Simulation summary

PBE gives titanium cobalt nickel silicide (Ti2Co2NiSi4) (No. 156) a density of states within about 0.2 eV of the Fermi level of 0.533 states/eV per atom.
PBE+D4 predicts that a neutral P vacancy in Al2NP (P3m1) (36-atom cell, from the pure elements) (remark: doubtful: it includes the strain energy of another functional's geometry) has a defect formation energy of 1.67 eV.
GFN1-xTB (tight binding) predicts that a neutral vacancy on the Sn sublattice (V_Sn) in ordered Sn0.1Ge0.7Si0.2 (No. 8) (40-site supercell) has a density of states within about 0.4 eV of the Fermi level of 0.250 states/eV per atom.
PBE gives intermetallic AgCuSn(001) surface (No. 139) (6.4 Å thick film) (remark: doubtful: the k-mesh, or the interpolation on it, may be too coarse) a density of states within about 0.2 eV of the Fermi level of 0.251 states/eV per atom.